Calculated properties

compound & space group & system & method & remark & result \\
\hline
NbP & I41md & free-standing 1.09 nm thick (112) film, 10 atomic layers, unlike faces with the top one Nb-terminated, with 3.4 N atoms/nm² adsorbed in an ordered layer on the top face & RPBE on rescaled r²SCAN geometries & not checked against measurements & E_ads per N atom (vs. ½ N2, negative = exothermic, ZPE excluded) -0.56 eV \\
gaseous InCl(OMe) & - & name: chloro(methoxo)indium & binary-encounter-Bethe (BEB) theory on G0W0 levels//ωB97X-D3(BJ) & not checked against measurements & total electron ionization cross section at 70 eV 12.7 Å²; total electron ionization cross section at 100 eV 12.5 Å²; total electron ionization cross section at 200 eV 10.2 Å²; total electron ionization cross section at 500 eV 6.19 Å²; total electron ionization cross section at 1000 eV 3.81 Å² \\
gaseous Zr(OMe)3(OSiMe3) & - & name: trimethoxo(trimethylsiloxo)zirconium & binary-encounter-Bethe (BEB) theory on Hartree-Fock orbitals with an ωB97M-V threshold & not checked against measurements & σ_max (total electron-impact ionization) 29.7 Å²; energy of the electron-impact ionisation cross-section maximum 81 eV \\
gaseous WCl5 & - & name: tungsten pentachloride & binary-encounter-Bethe (BEB) theory on G0W0 levels//ωB97X-D3(BJ) & not checked against measurements & total electron ionization cross section at 10 eV 0.0918 Å²; total electron ionization cross section at 12 eV 0.483 Å²; total electron ionization cross section at 15 eV 3.04 Å²; total electron ionization cross section at 20 eV 8.61 Å²; total electron ionization cross section at 30 eV 15.7 Å²; total electron ionization cross section at 50 eV 21.0 Å² \\
the reaction CoCp(CO)2* → Co(cyclo[CCHCHCHCH])(CO)2* + H* on Si-terminated CoSi2(111) precovered with 6.1 Co per nm² & - & 1.49 nm² cell & harmonic transition-state theory on r²SCAN+rVV10//rev-vdW-DF2 & the same calculation in rev-vdW-DF2 missed its lab check on clean surfaces' barriers; may include the slab's own magnetism; an adsorbed state may be short-lived; it may split as it lands; may be too fast, as any rise to the separated fragments isn't counted & log10 of the rate constant of the forward reaction in s⁻¹ at 200 °C 9.6; log10 of the rate constant of the forward reaction in s⁻¹ at 300 °C 10.1; log10 of the rate constant of the forward reaction in s⁻¹ at 400 °C 10.5 \\
unmodified silver (111) & - & ordered monolayer of the sulfonic acid C18H38O3S (R-SO3H → RSO3* + ½ H2, R = octadecyl), Γ = 4.63 molecules nm⁻², 1/cell & r²SCAN+rVV10 on rev-vdW-DF2 geometries & not checked against measurements & per-molecule reaction energy ΔE_r (from the uncoated surface and gaseous reactant, ΔE_r < 0 favorable) -2.61 eV; substrate work function before coating 4.53 eV \\
bilayer of MoSiGeN4 (N-Ge-N-Mo-N-Si-N from the bottom) on MoSi2N4 in AbBcBbA BaAcAaB stacking & - & stacking order: bottom → top, anions: uppercase, in-plane lattices: strained to match & optB86b-vdW & not checked against measurements & interlayer gap Δz between the interfacial atomic planes 2.846 Å; electrostatic potential offset between vacuum plateaus (top minus bottom) 632.9 mV; wavenumber of the rigid-layer shear mode 22.4 cm^-1; rigid-layer breathing mode frequency 33.0 cm^-1 \\
α-Al2O3 & R-3c & Ge on Al's site next to Si on Al's site, charge -1, spin 1/2, about C3 symmetry, nucleus: Ge with 3 O at 2.04 Å, part of the defect and with the most spin & PBEsol on HSE06 geometries & this charge is never the stable one; the isotropic part lacks core polarization & isotropic ⁷³Ge hyperfine constant 3.14 MHz; anisotropic ⁷³Ge hyperfine coupling constant b (A∥ = a + 2b) -41.8 MHz \\
B diffusion along the coincidence interface of Cu(111) with N-terminated TiN(111) & - & matched at 4:3 surface cells, rotated by 30°, TiN strained by -2.4% and -2.4% & r2SCAN & this method missed its lab check; an idealized interface & ΔE for moving the solute from its most stable bulk Cu site to the segregation site (negative = downhill) -1.18 eV \\
reaction Zr(CH3)CpCl2* → ZrCpCl2* + CH3* on Al-terminated D023-ZrAl3(110) & - & - & r²SCAN+rVV10//rev-vdW-DF2 & the same calculation in rev-vdW-DF2 missed its lab check & forward barrier E_a,fwd, referenced to the adsorbed reactant 0.07 eV \\
amorphous In-Ga mixed oxide with a molar In-to-Ga ratio of 1:5 & - & O atom (of a hydroxyl; neighbours Ga at 1.91 Å (which has 5 O), Ga at 1.96 Å (5 O); H at 0.986 Å; 0.99 Å from the defect) at interstitial H (charge -1; as a hydroxyl; nearest metals Ga at 2.4 Å, Ga at 2.5 Å, Ga at 2.5 Å, Ga at 2.7 Å and Ga at 2.8 Å) & r2SCAN & such values missed their lab check; a learned potential made the glass; metals trap two of the electrons, and in HSE06 such forms are almost never as stable as charge +1 & ¹⁷O QCC (C_Q) 6.70 MHz; quadrupolar asymmetry parameter η_Q 0.53 \\
interstitial H near the interface of nitrided SiO2 on the polar faces of 4H-SiC & - & 0.3 Å into the amorphous SiO2 from interface 2, the C face, (000-1), of 4H-SiC against nitrided SiO2, bonded to 1 N at charge +1, bonded to 1 C at charge -1 & HSE06 & one site in one model; shallow levels aren't counted; includes a wider rearrangement of the stack; its rebonding leaves an atom further out short of a bond & favored charge state with the Fermi energy at the 4H-SiC VBM 1 e; equilibrium defect charge with E_F aligned to the bottom of the conduction band of 4H-SiC -1 e \\
the reaction SiH4* → SiH3* + H* on Co/Si-terminated CoSi(100) precovered with 1.9 (Cp) per nm² & - & 1.56 nm² cell & harmonic transition-state theory on RPBE//rev-vdW-DF2 & - & log10 of the rate constant of the forward reaction in s⁻¹ at 200 °C 11.7; log10 of the rate constant of the forward reaction in s⁻¹ at 300 °C 12.0; log10 of the rate constant of the forward reaction in s⁻¹ at 400 °C 12.2; log10 of the reverse reaction rate per site in s⁻¹ at unit coverages and 300 °C 10.5; log10 of the reactive sticking coefficient at 300 °C, neglecting site blocking by the layer 0.0 \\
TiSi & Pnma, orthorhombic & Cr interstitial defect & optB86b-vdW on r²SCAN geometries & not checked against measurements & E_sol(Cr) vs. bulk Cr 3.85 eV \\
Ga2O3 (amorphous) & - & O atom (neighbours Ga at 1.80 Å (which has 3 O), Ga at 1.83 Å (4 O), Ga at 2.17 Å (5 O); 2.6 Å from the defect) at an O vacancy holding two H (charge 0; as two H on metals; the missing O was bonded to 3 Ga; nearest metals Ga at 1.8 Å, Ga at 1.9 Å, Ga at 2.0 Å, Ga at 2.8 Å and Ga at 3.2 Å) & r2SCAN & not checked against measurements; a learned potential made the glass; with the core hole its sign may differ & initial-state chemical shift of the O 1s binding energy from its mean in the defect-free film -0.17 eV; O 1s binding energy shift in the initial-state approximation, relative to the same atom without the defect 0.35 eV \\
the reaction cyclo[CH(SiI2)CHCHCHCH]* → (Cp)* + SiI2* on Si/Ti-terminated C54-TiSi2(131) (axes a < b < c) & - & - & RPBE//rev-vdW-DF2 & not checked against measurements & reaction energy with each species adsorbed separately -1.07 eV \\
ordered In0.25Al0.75P & P-43m, cubic & Mg on the Al site, alloy with ordered site occupancies & r2SCAN & - & Bader charge of the Mg atom in charge state -1 1.61 e \\
Si(OH)F2-OH + HF + HCl in water, Si-O bond cleavage & - & 3 additional explicit water molecules, 1 M preassociated etchant, associative pathway & ωB97M-V/C-PCM//B3LYP-D4 & this method missed its lab check & reactant-complex free energy at 25 °C, referenced to the free reactants 20.8 kJ mol⁻¹; activation free energy ΔG‡ from the isolated reactants to TS1 at 25 °C (H transfer with formation of the Si-F bond) 46.0 kJ mol⁻¹; G(first intermediate, adduct) − G(separated reactants) at 25 °C 26.0 kJ mol⁻¹; Gibbs free energy change from the isolated reactants to the second transition state (hydrogen transfer) at 25 °C 35.8 kJ mol⁻¹; Gibbs free energy of the second intermediate (adduct) relative to the separated reactants at 25 °C 5.4 kJ mol⁻¹; Gibbs free energy change from the isolated reactants to transition state 3 (silicon–oxygen bond scission) at 25 °C 25.5 kJ mol⁻¹ \\
HfO2 & Pca21 & C on O's site next to C on O's site, charge +1, spin 1/2, on the O site with 4 Hf at a mean 2.18 Å and the O site with 4 Hf at a mean 2.18 Å, about C1 symmetry, nucleus: Hf with 6 O at 2.02 to 2.26 Å and 1 C at 2.43 Å, 2.43 Å from the atom with the most spin & PBEsol on HSE06 geometries & the electron may be partly the host's own & Voronoi spin population of the atom 0.012 electrons \\
F-terminated bixbyite Y2O3(111) (3.1 F nm⁻²) & - & ligand transfer F* + SiHCl(CH3)2 → Cl* + SiHF(CH3)2, which hands Cl to a top Y atom (originally bonded to 3 O and 3 F), surface unit cell of 1.94 nm² & rev-vdW-DF2//r²SCAN+rVV10 & not checked against measurements & overall reaction energy, separated reactants to separated products -0.32 eV; reaction energy to the adsorbed products, referenced to the separated reactants, excluding desorption -0.98 eV; energy to desorb the gaseous product 0.67 eV \\
ZnInGaO4 & R3m, rhombohedral & Mn on the Zn site, ordered approximant, +3 charged defect, 2 unpaired e⁻, excl. free-carrier scattering, directional avg. & HSE06 (partly with r²SCAN force constants) + T-matrix and Boltzmann transport & the same calculation in r2SCAN missed its lab check on dopants that give free carriers; the defect's scattering is probably a little low; leaves out scattering by the defect's spin or reorientation; the real, disordered material conducts heat much less well & lattice heat conductivity for 1 × 10¹⁷ defects per cubic centimetre at 300 K 24.6 W m-1 K-1; k_L (300 K, defect conc. 1e18 cm⁻³) 24.3 W m-1 K-1; 300 K lattice thermal conductivity at a defect density of 1E19 cm-3 22.4 W m-1 K-1; lattice thermal conductivity κ_L (300 K, 1e20 defects/cm³) 16.0 W m-1 K-1; phonon thermal conductivity at 300 K and a defect density of 1 × 10²¹ cm⁻³ 8.65 W m-1 K-1 \\
amorphous In-Zn mixed oxide with a molar In-to-Zn ratio of 2:1 & - & Zn atom (neighbours O at 1.88, 1.91 and 2.01 Å; H at 1.93 Å; nearest metal In at 3.14 Å; 1.93 Å from the defect) at an O vacancy holding one H (charge +1; as H on metal; the missing O was bonded to 3 In and 1 Zn; nearest metals Zn at 2.0 Å, In at 2.1 Å, In at 2.2 Å, In at 2.8 Å and In at 3.5 Å) & LAK ΔSCF on r²SCAN geometries & not checked against measurements; a learned potential made the glass; without the cell's charged background, about 0.2 eV higher per unit of positive charge & zinc 2p core-level binding energy minus its mean value in the film without defects 0.31 eV \\
pure Cu (fcc) Σ9 (221)[1-10] symmetric tilt boundary & - & extension normal to the interface at 0 K, in-plane cell vectors frozen, 80-site bicrystal, minimum width 5.1 Å, interfaces 12 Å apart, 450 eV kinetic energy cutoff, strain relative to the solute-free bicrystal length, tensile stress positive & PBEsol & - & axial stress at an applied strain of 13.5% 12.8 GPa; axial stress at an applied strain of 15% 13.8 GPa; axial stress at an applied strain of 18% 12.2 GPa \\
MoSi2 & I4/mmm, tetragonal & Be dissolved, chemical potentials bounded by the elemental phases or spontaneous vacancy formation, competing compounds not considered & RPBE on r²SCAN geometries & the same calculation in r2SCAN missed its lab check; may not be converged with the cell's size; this route is in doubt & activation energy for Si-vacancy-mediated diffusion at equilibrium under Mo-rich conditions, referenced to the most stable site 2.42 eV; Q (V_Si mechanism, equilibrium, Si-rich, from the most stable site) 3.11 eV \\